Simulation summary

compound, space group, case, theory, result, measured
Zr₃N, "P6₃22, No. 182", (202̄1)-oriented surface, r2SCAN, E_surf 2.08 J/m2, -
Cu₃AsTe₄, "I4̄2m, No. 121", point defect Bᵢ, r²SCAN+rVV10, V(host + one B atom) − V(host) 5.5 Å^3; net cell magnetic moment change ΔM for one added B atom 0.00 μ_B, -
Mn₄Ni₁₅Ga, "P4/mmm, No. 123", point defect Hᵢ, r2SCAN, single-atom hydrogen binding energy in the host 0.15 eV; V(host + one H atom) − V(host) 2.2 Å^3; net cell magnetic moment change ΔM for one added H atom -0.40 μ_B; net magnetic moment reduction caused by one added H atom 0.40 μ_B, -
Y5Se6, C2/m, -, r2SCAN, ρ_calc 5.39 g cm⁻³; ΔE vs. competing phases -30 meV atom⁻¹; E_coh per atom 5.40 eV atom⁻¹; electronic DOS g(EF) 0.40 per eV per atom, -
Hf₂Al₃C₄, "P6₃/mmc, No. 194", (0001)-oriented surface, RPBE, RPBE adsorption energy of H -0.73 eV; RPBE-calculated adsorption energy E_ads for NH₂ -1.14 eV; energy of adsorption of H minus that of NH₂ using the Hammer–Hansen–Nørskov revised PBE (RPBE) functional 0.41 eV, -
Gd₄NiTe₂, "Pnma, No. 62", point defect Hᵢ, r2SCAN, single-atom hydrogen binding energy in the host 1.02 eV; V(host + one H atom) − V(host) -0.9 Å^3; net cell magnetic moment change ΔM for one added H atom -0.80 μ_B, -
Sr₂OTe, "P4/nmm, No. 129", -, HSE06, theoretical bandgap 2.84 eV, -
Zn₃Se₂S, "Cc, No. 9", zinc-site vanadium, the study of a defect in HSE06 (with r²SCAN's lattice and size correction), HSE06 donor ionization energy 1.28 eV; HSE06 depth of the defect's deepest level from the nearer band edge 1.28 eV, -
LaCu₄, "I4̄m2, No. 119", -, r2SCAN, degree of current spin polarization (negative when minority-spin dominated) 0.00 %; lowest intraband plasma frequency over all polarization directions 1.82 eV; free-carrier plasma frequency along the direction where it is highest 1.88 eV; resistivity scaling figure of merit ρ0 × λ 35.7 10⁻¹⁶ Ω m²; best-axis resistivity scaling figure of merit ρ0 × λ 32.9 10⁻¹⁶ Ω m²; ρλ along the worst axis 37.3 10⁻¹⁶ Ω m², -
Ba₃Sb₂O₆, "P1̄, No. 2", -, G0W0@r²SCAN (with r²SCAN's spin-orbit coupling added), theoretical Eg^dir (G0W0+SOC) 4.73 eV; smallest vertical gap minus band gap by single-shot GW including spin-orbit effects 0.04 eV, -
GdNiSi₂, "Cmcm, No. 63", (131)-oriented surface, r2SCAN, adsorption energy of intact H₂O (r²SCAN) -0.87 eV, -
Ni₂TiO₄, "Fd3̄m, No. 227", "point defect v_O[0], O-rich", r2SCAN, formation energy 5.28 eV, -
Ba₂SrTi₂O₇, "I4/mmm, No. 139", -, r2SCAN, optical dielectric constant calculated with r2SCAN 5.06, -
BaZnBi₂, "I4/mmm, No. 139", -, r2SCAN, bulk modulus K 36 GPa, -
CoGa₇Si₈O₂₈, "P1, No. 1", -, r2SCAN, magnetic moment 0.00 μB per atom, -
HfZr5N5, C2/m, dilute Rh solute, r2SCAN, E_sol(Rh) 2.08 eV; solution enthalpy ΔH_sol of Rh at the solid solubility limit 3.72 eV; volume change per Rh solute atom 16.6 Å^3, -
Ag₂InBS₄, "I4̄, No. 82", -, r²SCAN+rVV10, theoretical bandgap 1.47 eV, -
Ag₂BiO₃, "Pnn2, No. 34", (010)-oriented surface, r²SCAN+rVV10, E_surf 0.96 J/m2, -
Na₃MoCl₆, "P3̄1c, No. 163", (202̄1)-oriented surface, r²SCAN+U+rVV10, E_surf 0.30 J/m2, -
TaVW, "P4/nmm, No. 129", -, r2SCAN, formation energy from the elements -0.03 eV atom⁻¹, -
Hf2Zr2N3, C2/m, (101) surface, r2SCAN, E_vac − EF 2.92 eV, -
Sr₄Ga₆O₁₂Se, "I4̄3m, No. 217", -, r2SCAN, magnetic moment 0.00 μB per atom, -
LaRhIn, "P6̄2m, No. 189", -, r²SCANh, ρ_calc 8.53 g cm⁻³; ΔE vs. competing phases 22 meV atom⁻¹, -
YTe, "P6₃/mmc, No. 194", -, r²SCAN+rVV10, bulk modulus K 67 GPa, YTe (phase not stated): bulk modulus 67 GPa